Computed values

HfNbGaC (P3m1) / PBEsol / ΔEf: -0.66 eV/atom
NaMnO2 (Pmmn) / r2SCAN+U+rVV10 / ΔEf: -2.05 eV/atom
brannerite-type zinc metavanadate (C2/m) / r²SCAN / ΔEf: -2.33 eV/atom
Y₄Ni₄Si₇ (Cmcm) / r²SCAN / ΔEf: -0.83 eV/atom